Crystal; Space group; System; Theory; Remark; Result
ZrHf2S2Se4; P-3m1, No. 164; -; DFT-r2SCAN; -; electron effective mass m* 0.51 m_0
MgVI4; R-3m, No. 166; -; PET-OMat-S+D3(BJ) (machine-learned potential); without LO-TO splitting; maximum zone-center phonon frequency (no LO-TO splitting) 288 cm⁻¹
Zn5SSe3Te; Imm2, No. 44; -; DFT-PBEsol; -; bulk elastic modulus 64 GPa
MgAl2GeO6; R3; -; SevenNet-0+D3(BJ) (machine-learned potential); without LO-TO splitting; maximum zone-center phonon frequency (no LO-TO splitting) 731 cm⁻¹
W2TiB2; P4/mbm, No. 127; -; SevenNet-0 (machine-learned potential); -; volume per atom 11.4 Å^3/atom
CdGaSbTe; R3m, No. 160; -; DFT-r2SCAN; -; lowest zone-center optical phonon frequency (negative if imaginary) 35.60 cm⁻¹
SrAg5Cd; I-4m2, No. 119; in the SrAg5In lattice; DFT-HSE06; -; average DOS within approximately ±0.2 eV of the Fermi level 0.381 states/eV per atom
Ba2Pt2Zn; R-3m, No. 166; in the Ba2Rh2Zn lattice; HSEsol; -; calculated band gap 0.00 eV
Mg2SiGeO6; C2/m, No. 12; -; SevenNet-l3i5 (machine-learned potential); -; volume per atom 8.9 Å^3/atom
CsAcO2; P6_3/mmc, No. 194; -; SevenNet-l3i5+D3(BJ) (machine-learned potential); -; "shear modulus (VRH average) 25.31 GPa; VRH-averaged elastic modulus E 66.27 GPa; elastic tensor component C11 114.5 GPa; elastic tensor component C12 44.20 GPa; elastic tensor component C13 26.01 GPa; elastic tensor component C33 103.2 GPa"
RbLaSSe; R3m, No. 160; -; DFT-r2SCAN; without LO-TO splitting; maximum zone-center phonon frequency (no LO-TO splitting) 219 cm⁻¹
SrPtO3; Imma; +1% biaxial strain in the (100) plane; DFT-r2SCAN; -; "E(ε) − E(0) 2.500 meV per atom; average in-plane stress (tensile positive) 3.166 GPa"
tetragonal SrSi2; -; -; DFT-r2SCAN; -; bulk resistivity at room temperature 31.8 μΩ·cm
Mg5SSe4; Immm, No. 71; -; DFT-PBEsol; -; formation energy per atom -1.30 eV atom⁻¹
ZrWCoSi2; I-4m2, No. 119; (110) biaxial strain, ε = +3%; r2SCAN+rVV10; -; "average DOS within approximately ±0.2 eV of the Fermi level 0.584 states/eV per atom; spin polarisation of the electronic states near the Fermi level -14.33 %; highest spin magnetic moment among all atomic sites 1.688 Bohr magnetons; E(ε) − E(0) 30.62 meV per atom; average in-plane stress (tensile positive) 10.34 GPa"
Zr2TaRu6Al3; Cmmm, No. 65; -; HSE12s; -; calculated band gap 0.00 eV